| formula | symmetry | system | theory | remark | result |
|---|---|---|---|---|---|
| tantalum nitride | P-62m | migration of the W interstitial | DFT-r2SCAN | not checked against measurements | in-plane migration barrier, (001) plane 2.19 eV; migration energy for three-dimensional diffusion 2.55 eV |
| diffusion of the pair of substitutional S and a vacancy on Al sites along the coincidence interface of Al3Sc(111) with N-terminated wurtzite AlN(000-1) | - | matched at 4:13 surface cells, rotated by 13.9°, AlN strained by 3.2% and 3.2% | DFT-r2SCAN | this method missed its lab check; an idealized interface | migration energy barrier in the [10-1] direction 2.16 eV; migration energy barrier in the [-12-1] direction 2.16 eV; minimum migration barrier over directions, relative to the bulk value 0.76 eV; migration barrier in the easiest direction minus the bulk's, plus the segregation energy -1.78 eV |
| Mo3Al | Pm-3n | Si diffusing by the vacancy mechanism, starting from Si on Mo's site and a vacancy of Mo, whose lowest pair has Si moved to Al's site | PBEsol on r2SCAN geometries | not checked against measurements; an upper bound; activation energies built on it missed their lab check | migration energy for three-dimensional diffusion 2.97 eV; E_saddle,max (solute hops) − E_min (solute–vacancy pair) 2.16 eV |
| Nb4N3 | I4/mmm | Si diffusing by the vacancy mechanism, on Nb's site, paired with a vacancy of Nb | PBEsol on r2SCAN geometries | not checked against measurements; activation energies built on it missed their lab check | in-plane migration barrier, (001) plane 3.96 eV; upper bound on the migration barrier for three-dimensional diffusion 4.18 eV; E_saddle,max (solute hops) − E_min (solute–vacancy pair) 2.18 eV |